DFT results

At the DD-r2SCAN level, Mg on Ga's site next to a vacancy of Ga in wurtzite GaN (space group P63mc) (net spin 0 μB at charge 0 and 1 μB at charge -1, in a metastable form at charge -1) (remark: a lower electronic state was found; such values missed their lab check) shows a relaxation energy in charge state 0, from the equilibrium geometry of charge state -1 of 1.06 eV, a dimensionless Huang–Rhys coupling constant S for the defect relaxing in charge state 0 from its charge -1 geometry of 23, an effective phonon energy ħΩ in charge state 0, along the 0/-1 configuration coordinate of 42 meV, a relaxation energy in charge state -1, from the equilibrium geometry of charge state 0 of 1.05 eV, a dimensionless Huang–Rhys coupling constant S for the defect relaxing in charge state -1 from its charge 0 geometry of 25 and an effective phonon energy ħΩ in charge state -1, along the 0/-1 configuration coordinate of 38 meV.